Calculated properties

4H-SiC(0001), with one H on each top Si atom, after replacing 6.1 H per nm² by Br, 0.98 nm² cell
functional: r2SCAN+rVV10
remark: from a provisional projection; on the hexagonally stacked one of this polytype's two terraces
average Si-C back-bond ICOHP before surface modification (bonds that stay intact, surface Si that receives 1 added Br): -7.02 eV
mean ICOHP of the intact Si–C back bonds after modification, for surface Si bonded to 1 added Br: -7.11 eV